Computed values

Task: estimate the PBEsol result for In3Sb in No. 25 (-1.2% biaxial strain in the (100) plane) (remark: doubtful).
Answer: density of states within about 0.2 eV of the Fermi energy 0.503 states/eV per atom, Fermi velocity averaged over the Fermi surface 7.852 10⁵ m/s and strain energy 2.010 meV atom⁻¹